Calculated properties

We ran r2SCAN+SOC on Sr₂Pt₂InSi (space group P4mm, #99) and found that its calculated energy gap is 0.00 eV.
When ScSbSe3 (space group P21/m) is calculated with r2SCAN+D3(BJ), the average distance from Sc to its 6 nearest neighbors is 2.728 Å.